Computed values

Calculations on In<sub>2</sub>Zr<sub>2</sub>TiS<sub>6</sub> (C2/m, no. 12) with r²SCAN yield a plasma frequency of 1.39 eV, a root mean square (RMS) electron velocity on the Fermi surface of 2.79 ×10⁵ m/s, a product of electrical resistivity ρ and carrier mean free path λ of 74.2 ×10⁻¹⁶ Ω m², a smallest principal plasma frequency of 0.77 eV, a largest intraband plasma frequency of 1.77 eV and a resistivity–mean free path product along the best axis of 47.2 ×10⁻¹⁶ Ω m².